Computed values

## Ni4SbAs3 (Cmcm, orthorhombic)
DFT (r2SCAN) results
D_calc: 8.11 g/cm3
decomposition energy ΔE_d (compound minus competing phases): 24 meV per atom
cohesive energy per atom: 3.99 eV per atom
electronic density of states at the Fermi level N(E_F): 0.46 per eV per atom